Calculated properties

compound; symmetry; method; formation energy from the elements [eV per atom]
Ca3SO5; Imm2; r2SCAN meta-GGA; -2.06